Computed values

We ran RPBE//r²SCAN+rVV10 on the etch step (*O)2SiF(OH) + HCl(g) → (*O)SiClF(OH) + *OH (HCl breaking the Si-O back bond) on α-quartz SiO2(0001) with 9.7 geminal silanols per nm² (1.44 nm² cell) (remark: r2SCAN+rVV10 missed its lab check on barriers; a higher saddle may lie on the way; the saddle covers only part of the step) and found that its activation barrier relative to the adsorbed state is 1.92 eV, its energy of the transition state relative to the isolated reactants is 1.95 eV, its Ea,rev is 0.75 eV and its largest cumulative energy rise between any state and a later one on the reaction pathway is 1.95 eV. We ran PBEsol on HSE06 geometries on a boron interstitial defect (B_i) in 4H-silicon carbide (4H polytype, charge +2, spin 1/2, about C3v symmetry, nucleus: Si with 4 C at 1.88 to 1.91 Å, 3.93 Å from the atom with the most spin, mean of 3 alike) (remark: the isotropic part lacks core polarization) and found that its ²⁹Si isotropic hyperfine coupling constant is -8.15 MHz and its ²⁹Si anisotropic hyperfine parameter b (with A∥ = a + 2b) is -0.36 MHz. When an O atom (bonded to 1 In, 1 Ga and 1 Zn; 3.78 Å from the defect) at interstitial H (charge -1; as a hydroxyl; nearest metals Zn at 2.1 Å, Ga at 2.3 Å, Ga at 2.5 Å, In at 2.9 Å and In at 3.2 Å) in amorphous InGaZnO4 quenched at 270 K/ps is calculated with LAK on r²SCAN geometries (remark: such values missed their lab check; a learned potential made the glass; metals trap two of the electrons, and in HSE06 such forms are almost never as stable as charge +1; includes a lasting rearrangement of the glass), the C_Q(¹⁷O) is 5.99 MHz. We ran ωB97M-V/C-PCM//B3LYP-D4 on the aqueous cleavage of the Al-Sb bond of Al(OH)2(H2O)-SbH2 (a cluster model of AlSb) by H3PO4 (3 further explicit waters, etchant at 1 mol/L, a path on which the metal first binds the new group) (remark: this method missed its lab check; the change with temperature is unreliable; the metal has fewer neighbors than in many solids, so may react far more easily than its film; the metal may hold too few waters; ωB97M-V's barriers on metals are below measured ones) and found that its log10 of the per-bond transition state theory rate in s⁻¹ at 80 °C in 1 M etchant is 6.7 and its log10 of the per-bond transition state theory rate in s⁻¹ at 160 °C in 1 M etchant is 7.5. We ran r²SCAN+rVV10 on substitutional Y on the N site (Y_N) in freestanding monolayer h-BN (remark: the electrons may not be bound; the same atoms are lower as another defect; such values missed their lab check) and found that its acceptor level (0/-1) above Ev is 4.07 eV and its vacuum-aligned ε(0/-1) is -1.97 eV. We ran r²SCAN + SOC + Boltzmann transport with a constant mean free path on Ti5CuSb3 in No. 193 (r2SCAN structure) (remark: not checked against measurements) and found that its orbital MR (B ⊥ I, Bλ = 100 T nm, three-axis average) is 3.5 %, its orbital MR (B ⊥ I, Bλ = 1000 T nm, three-axis average) is 65 %, its longitudinal orbital MR (three-axis average, field × mean free path = 100 T nm) is 1.2 % and its longitudinal orbital MR (three-axis average, field × mean free path = 1000 T nm) is 18 %. When the C54 TiSi2(001) / 7.7 N atoms per nm² / bcc Mo(110) junction (listed from the bottom up, matched at 4:11 surface cells, strained by up to 2%, each crystal's close-packed rows turned from the last one's by 13°, with a the shortest axis and c the longest) is calculated with r2SCAN (remark: an idealized interface; a lower structure may exist), the mean net Bader charge on interlayer N is -1.49 e, the closest N-Si approach is 2.96 Å, the closest N-Ti approach is 2.10 Å and the closest N-Mo approach is 1.95 Å. We ran LAK on r²SCAN geometries on a Ga atom (neighbours O at 1.81, 1.84 and 1.85 Å; nearest metal Ga at 3.03 Å; 1.92 Å from the defect) at an O vacancy (charge +1; the missing O was bonded to 2 Ga and 1 Zn; nearest metals Ga at 1.9 Å, Ga at 1.9 Å, Ga at 3.5 Å, Ga at 3.6 Å and Zn at 3.6 Å) in amorphous gallium zinc oxide with an atomic Ga:Zn ratio of 1:1 (remark: a learned potential made the glass; the structure isn't a minimum in HSE06; this form is never the stable one in HSE06) and found that its Ns↑ − Ns↓ in the atom's PAW sphere is 0.029 electrons, its atomic p spin population (PAW sphere) is 0.048 electrons and its on-site d spin population (PAW sphere) is 0.013 electrons. When a sulfur interstitial defect (S_i) in Pd (palladium) in No. 225 (under 1 bar each of H2S and H2, if no compound forms) is calculated with RPBE on rescaled r²SCAN geometries (remark: not checked against measurements; run without spin, though r2SCAN would give the crystal moments), the base-10 logarithm of the solid solubility of sulfur at 100 °C in atoms per matrix atom is -10.5, the base-10 logarithm of the solid solubility of sulfur at 400 °C in atoms per matrix atom is -7.1 and the base-10 logarithm of the solid solubility of sulfur at 800 °C in atoms per matrix atom is -5.4. We ran r²SCAN+rVV10 on an anatase cell of 8 TiO2 units with 1 La and 1 Ta occupying Ti positions (lowest arrangement found, stress-free) (remark: this method missed its lab check; the rutile cell is partly reconstructed; these methods wrongly put other TiO2 phases below rutile) and found that its energy relative to rutile is -65.2 meV per formula unit. When an O atom (bonded to 1 Si at 1.66 Å and 1 Hf at 1.99 Å with an angle of 130°; 2.7 Å from the defect's centre; 2.6 Å into the amorphous SiO2 from the SiO2/HfO2 interface nearest the channel's lower face) at an O vacancy (charge 0; 2.2 Å into the amorphous SiO2 from the Si/SiO2 interface at the channel's lower face) in a stack of HfO2-on-SiO2 dielectric stack on the (001) surface of silicon is calculated with PBEsol ΔSCF on HSE06 geometries (remark: atoms' shifts narrowly missed their lab check; one small model of the interface), the O 1s binding energy shift with respect to the same atom without the defect is -0.23 eV, the initial-state O 1s binding energy shift relative to the same atom in the defect-free structure is -0.05 eV and the final-state component of the O 1s CLS vs. the same atom in the defect-free cell is -0.18 eV. We ran PBEsol on r²SCAN geometries on the coherent twin boundary on (111) in CdTe in F-43m (a rotation twin, under 3% compressive strain along the plane's normal, counting the work against that constant stress) and found that its potential energy offset for electrons across the fault, cation-face side minus anion-face side is 0.007 eV. We ran ωB97X-D3(BJ) on gaseous SnCl4(NH3)⁺ (doublet, cation of: amminetetrachlorotin) and found that its Hirshfeld charge on Sn is 0.60 e, its minimum Hirshfeld atomic charge q(Cl) is -0.07 e, its maximum Cl partial atomic charge (Hirshfeld) is 0.11 e, its Hirshfeld partial charge of the ammonia ligand is 0.41 e, its integrated spin density on the Sn atom (Hirshfeld partitioning) is 0.01 and its lowest Hirshfeld spin population on a single Cl atom is 0.00. We ran r²SCAN-D4//ωB97X-D3(BJ) on dissociative electron capture by gaseous RuOI to give RuI⁻ and atomic oxygen (remark: not checked against measurements; a ground state's spin is unsure) and found that its thermochemical reaction threshold ΔE(0 K) is 3.55 eV. We ran rev-vdW-DF2//r²SCAN+rVV10 on (ethylcyclopentadienyl)(pyrrolyl)ruthenium adsorbed on bare C54-TiSi2(001) (1.57 nm² cell) (remark: not checked against measurements; the adsorbed molecule has a nearly broken bond; the slab has a lower form) and found that its adsorption energy for molecular (undissociated) adsorption, negative if favourable is -4.19 eV. We ran rev-vdW-DF2 on a single adatom of Os on a one-layer-thick MoS2 sheet (remark: the same calculation in r2SCAN+rVV10 missed its lab check on barriers) and found that its lowest-barrier direction's hop activation energy is 1.427 eV. We ran r²SCAN with semicore states on an O atom (bonded to 3 Ga at 1.83 to 1.93 Å) in amorphous gallium zinc oxide with an atomic Ga:Zn ratio of 2:1 (defect-free, quenched sample 2) (remark: such values missed their lab check; a learned potential made the glass) and found that its C_Q(¹⁷O) is 3.61 MHz. We ran CCSD(T)//ωB97X-D3(BJ) on the gas-phase ligand exchange SiF4 + BH3 → SiHF3 + BH2F (remark: not checked against measurements) and found that its enthalpy of reaction at 298 K is -0.2 kJ/mol. When the gas-phase dissociative electron attachment e⁻ + Si(vinyl)Cl3 → Si(vinyl)Cl2⁻ + Cl is calculated with ωB97M-V//ωB97X-D3(BJ) (remark: not checked against measurements), the thermochemical reaction threshold ΔE(0 K) is 2.42 eV. We ran transition-state theory on r²SCAN+rVV10 on tetrakis(dimethylamido)molybdenum adsorbed on a full inhibitor layer of butanethiol (bound by BuSH → C4H9S* + ½ H2; 5.6 per nm²), less one molecule per cell, on clean TiN (100) facet (1.78 nm² cell, gas at 10 Pa) (remark: not checked against measurements; its electronic state is in doubt; the reference layer relaxed to a lower form; with estimated vibrations) and found that its log10 θeq of the intact molecule at 250 °C, neglecting reactions is -9.1. We ran rev-vdW-DF2 on the dissociation of adsorbed NH3 into adsorbed NH2 and H on Ru(0001) with 1.9 preadsorbed Cp ligands per nm² (1.59 nm² cell) (remark: this method missed its lab check on clean surfaces' barriers) and found that its activation barrier relative to the adsorbed reactant is 1.08 eV and its Ea,rev (from separately adsorbed products) is 1.48 eV. When the aqueous cleavage of the Si-C bond of Si(OSiH3)3-CH3 (a cluster model of a low-k organosilicate) by F⁻ with NH4⁺ (3 further explicit waters, etchant at 1 mol/L, its parts already together, an alternative to the lowest path found, associative path) is calculated with PBE0-D3(BJ)/SMD//B3LYP-D4 (remark: this method missed its lab check), the maximum Gibbs energy rise from the reactants or any minimum to a later transition state at 25 °C is 186.3 kJ/mol. When O-site vacancy in amorphous quaternary In–Ga–Zn–O, In:Ga:Zn = 2:1:1 (171-atom sample no. 8) is calculated with HSE06 (relaxed in HSE06) (remark: a learned potential made the glass; not checked against measurements; the RPA puts such levels lower in energy), the energy of the conduction band minimum relative to the (+2/0) transition level, between each charge state's most favourable site is -0.30 eV. When La3Sn4 in No. 63 (r2SCAN structure, axes a < b < c) is calculated with LAK + Boltzmann transport with a constant mean free path (remark: the same calculation in r2SCAN missed its lab check), the ordinary Hall effect (OHE) coefficient in a weak a-axis magnetic field at 295 K (negative for electrons) is 3.13 ×10⁻¹⁰ m³/C, the ordinary Hall coefficient R0 at 295 K in a weak field parallel to b (negative for electron-like carriers) is 15.3 ×10⁻¹⁰ m³/C, the initial slope dρ_H/dB of the ordinary Hall resistivity at 295 K for B ∥ c (negative if electron-like) is 11.4 ×10⁻¹⁰ m³/C and the ordinary ⟨RH⟩ (295 K, B → 0, orientation average) is 9.96 ×10⁻¹⁰ m³/C.